In3MgIr (#221) by r²SCAN => crystallographic density Dx 6.755 g/cm³, mean nearest-neighbor separation 2.797 Å, unit cell dimension a 5.166 Å, average of the 6 shortest interatomic distances from the Ir site 2.583 Å
HgSn2Pb2Te5 (#1) by GGA-PBEsol => crystallographic density Dx 7.946 g/cm³, mean nearest-neighbor separation 3.094 Å, unit cell dimension a 6.286 Å, b-axis lattice constant 7.700 Å, cell parameter along the c axis 7.715 Å, average of the 6 shortest interatomic distances from the Pb site 3.181 Å
Ru2SrBaO6 (#156) by r²SCAN => crystallographic density Dx 6.130 g/cm³, mean nearest-neighbor separation 2.125 Å, unit cell dimension a 5.671 Å, cell parameter along the c axis 5.087 Å, average of the 3 shortest interatomic distances from the Sr site 2.590 Å
AlIn3Sb4 (#15) by GGA-PBEsol => crystallographic density Dx 6.807 g/cm³, mean nearest-neighbor separation 2.916 Å, unit cell dimension a 14.43 Å, b-axis lattice constant 8.548 Å, cell parameter along the c axis 7.178 Å, lattice angle β of the conventional cell 108.8 degrees
Cr4Co8Sn3Si (R-3m) by GGA-PBEsol => crystallographic density Dx 8.938 g/cm³, mean nearest-neighbor separation 2.441 Å, unit cell dimension a 4.112 Å, cell parameter along the c axis 40.49 Å, average of the 14 shortest interatomic distances from the Cr site 2.690 Å
CoRuAl (P3m1) by GGA-PBEsol => crystallographic density Dx 8.015 g/cm³, mean nearest-neighbor separation 2.516 Å, unit cell dimension a 2.686 Å, cell parameter along the c axis 12.40 Å, average of the 12 shortest interatomic distances from the Ru site 2.645 Å
CrO2 (chromium dioxide) (#160) by r2SCAN+rVV10 => crystallographic density Dx 4.912 g/cm³, mean nearest-neighbor separation 1.897 Å, unit cell dimension a 2.608 Å, cell parameter along the c axis 14.45 Å, average of the 3 shortest interatomic distances from the O site 1.897 Å [measured: CrO2 (rutile, P42/mnm): density = 4.83 g/cm³]
AlNbF3 (#221) by r²SCAN => crystallographic density Dx 3.795 g/cm³, mean nearest-neighbor separation 2.307 Å, unit cell dimension a 4.262 Å, average of the 12 shortest interatomic distances from the Al site 3.013 Å
Co3NbSi4 (#146) by r²SCAN => crystallographic density Dx 6.504 g/cm³, mean nearest-neighbor separation 2.317 Å, unit cell dimension a 6.407 Å, cell parameter along the c axis 8.232 Å, average of the 13 shortest interatomic distances from the Nb site 2.671 Å
CuPdCo6 (#25) by GGA-PBEsol => crystallographic density Dx 9.795 g/cm³, mean nearest-neighbor separation 2.431 Å, unit cell dimension a 2.534 Å, b-axis lattice constant 8.144 Å, cell parameter along the c axis 4.301 Å, average of the 12 shortest interatomic distances from the Cu site 2.541 Å
Pt2PdBaO6 (#65) by r²SCAN (remark: doubtful: two programs disagree under PBEsol) => crystallographic density Dx 9.350 g/cm³
Ga6Ni2Co3Rh (#139) by GGA-PBEsol => crystallographic density Dx 9.413 g/cm³, mean nearest-neighbor separation 2.474 Å, unit cell dimension a 4.070 Å, cell parameter along the c axis 17.37 Å, first-shell ⟨d⟩ at the Ga site 2.629 Å
Ga2ZnAu (#63) by r²SCAN => crystallographic density Dx 9.597 g/cm³, mean nearest-neighbor separation 2.537 Å, unit cell dimension a 3.925 Å, b-axis lattice constant 8.928 Å, cell parameter along the c axis 7.936 Å, average of the 9 shortest interatomic distances from the Au site 2.671 Å
BiZn2Na2As (#115) by GGA-PBEsol => crystallographic density Dx 5.491 g/cm³, mean nearest-neighbor separation 2.779 Å, unit cell dimension a 4.603 Å, cell parameter along the c axis 6.576 Å, average of the 8 shortest interatomic distances from the Bi site 2.894 Å
Pb2Sn5Si3 (#44) by r²SCAN => crystallographic density Dx 5.814 g/cm³, mean nearest-neighbor separation 2.687 Å, unit cell dimension a 4.359 Å, b-axis lattice constant 4.445 Å, cell parameter along the c axis 32.20 Å, average of the 4 shortest interatomic distances from the Pb site 2.921 Å
Fe11Si (#65), no spin by GGA-PBEsol => crystallographic density Dx 8.907 g/cm³, mean nearest-neighbor separation 2.370 Å
Nb6C5S (#162) by r²SCAN => crystallographic density Dx 7.509 g/cm³, mean nearest-neighbor separation 2.246 Å, unit cell dimension a 5.453 Å, cell parameter along the c axis 5.579 Å, average of the 6 shortest interatomic distances from the S site 2.427 Å
Mn2V6Hf (#12) by r²SCAN => crystallographic density Dx 8.178 g/cm³, mean nearest-neighbor separation 2.494 Å, unit cell dimension a 9.634 Å, b-axis lattice constant 2.950 Å, cell parameter along the c axis 9.090 Å, lattice angle β of the conventional cell 111.0 degrees
AlPt6 (#148) by r²SCAN => crystallographic density Dx 18.63 g/cm³, mean nearest-neighbor separation 2.553 Å, unit cell dimension a 11.55 Å, cell parameter along the c axis 2.772 Å, average of the 14 shortest interatomic distances from the Pt site 2.901 Å
InPd6Mn (#65) by GGA-PBEsol => crystallographic density Dx 11.16 g/cm³, mean nearest-neighbor separation 2.741 Å, unit cell dimension a 5.569 Å, b-axis lattice constant 15.47 Å, cell parameter along the c axis 5.582 Å
Rb2SbSeCl5 (#107) by HSE => crystallographic density Dx 3.182 g/cm³, mean nearest-neighbor separation 2.717 Å, unit cell dimension a 7.300 Å, cell parameter along the c axis 10.75 Å, average of the 6 shortest interatomic distances from the Sb site 2.453 Å
ZnSn2CdO4 (#44) by HSE06+D3 => crystallographic density Dx 5.865 g/cm³, mean nearest-neighbor separation 2.090 Å, unit cell dimension a 5.460 Å, b-axis lattice constant 5.607 Å, cell parameter along the c axis 8.863 Å, average of the 4 shortest interatomic distances from the Cd site 2.225 Å
Tl2GeI4 (#139) by GGA-PBEsol => crystallographic density Dx 5.949 g/cm³, mean nearest-neighbor separation 2.995 Å, unit cell dimension a 5.696 Å, cell parameter along the c axis 17.02 Å, average of the 9 shortest interatomic distances from the Tl site 3.803 Å
HgAu2SiSe4 (#31) by r²SCAN => crystallographic density Dx 7.470 g/cm³, mean nearest-neighbor separation 2.380 Å, unit cell dimension a 8.043 Å, b-axis lattice constant 7.456 Å, cell parameter along the c axis 6.958 Å, average of the 4 shortest interatomic distances from the Au site 2.736 Å
Pd5MnCd4 (#123) by r²SCAN (remark: not the ground state) => crystallographic density Dx 10.42 g/cm³, mean nearest-neighbor separation 2.781 Å, unit cell dimension a 3.025 Å, cell parameter along the c axis 18.06 Å, first-shell ⟨d⟩ at the Cd site 2.949 Å
Nb3TaO8 (Pmmm) by r²SCAN => crystallographic density Dx 6.901 g/cm³, mean nearest-neighbor separation 2.006 Å, unit cell dimension a 2.892 Å, b-axis lattice constant 6.986 Å, cell parameter along the c axis 6.999 Å, average of the 6 shortest interatomic distances from the Ta site 2.033 Å
GaYN2 (#12) by r²SCAN => crystallographic density Dx 6.218 g/cm³, mean nearest-neighbor separation 2.071 Å, unit cell dimension a 5.500 Å, b-axis lattice constant 10.29 Å, cell parameter along the c axis 5.431 Å, lattice angle β of the conventional cell 103.4 degrees
ScNi2 (Fd-3m), -1% uniaxial strain along [001] by r²SCAN => crystallographic density Dx 6.734 g/cm³, mean nearest-neighbor separation 2.548 Å, minimum distance from Sc to its nearest neighbors 2.818 Å, longest Sc–X distance (X = first-shell neighbor) 2.963 Å, average strain perpendicular to the loading direction 0.365 %
SnLi8 (#139) by r²SCAN => crystallographic density Dx 1.665 g/cm³, unit cell dimension a 8.683 Å, cell parameter along the c axis 4.609 Å
Al2AuPd (#123) by r²SCAN => crystallographic density Dx 9.854 g/cm³, mean nearest-neighbor separation 2.695 Å, unit cell dimension a 4.339 Å, cell parameter along the c axis 3.199 Å, shortest Au nearest-neighbor distance 2.695 Å
VHf2 (#12) by GGA-PBEsol => crystallographic density Dx 12.15 g/cm³, mean nearest-neighbor separation 2.594 Å, unit cell dimension a 9.830 Å, b-axis lattice constant 4.710 Å, cell parameter along the c axis 5.810 Å, lattice angle β of the conventional cell 124.0 degrees
Zn3BeTe3S (#160) by r²SCAN => crystallographic density Dx 5.224 g/cm³, mean nearest-neighbor separation 2.379 Å, unit cell dimension a 8.249 Å, cell parameter along the c axis 10.03 Å, average of the 4 shortest interatomic distances from the Zn site 2.566 Å